HfZr2C3 (Immm) / r2SCAN meta-GGA / magnetization M: 0.00 Bohr magnetons per atom
Na2CaGeO4 (Pmn21) / r2SCAN meta-GGA / magnetization M: 0.00 Bohr magnetons per atom
PtGe3O8 (#34) / r2SCAN meta-GGA / magnetization M: 0.00 Bohr magnetons per atom
Mg2Ti3O8 (#186) / r2SCAN meta-GGA / magnetization M: 0.00 Bohr magnetons per atom
TlCu2Te2 (#139) / r²SCAN+rVV10 / magnetization M: 0.00 Bohr magnetons per atom
LiRh2Si2 (P4/mbm) / r2SCAN meta-GGA / magnetization M: 0.00 Bohr magnetons per atom
SiC (silicon carbide) (#164) / HSE06 hybrid DFT / magnetization M: 0.00 Bohr magnetons per atom
La19Ni11O40 (#1) / r²SCAN+U (remark: the magnetic order is undecided) / magnetization M: 0.07 Bohr magnetons per atom